Calculated properties

Crystal  Symmetry  System  Theory  Result
PtNi  R-3m  (10-10) biaxial strain, ε = +1.5%  EAM (force field)  lowest ω_opt(Γ) (< 0 if imaginary) 100.7 1/cm
Hf3TiC4  I4/mmm  -  PBEsol  V/N 11.7 Å³/atom
SnPb2MgTe4  P2/m  -  PBEsol  incompressibility 46 GPa
InScY2N4  Pmm2  -  r2SCAN  ΔEf -1.52 eV atom⁻¹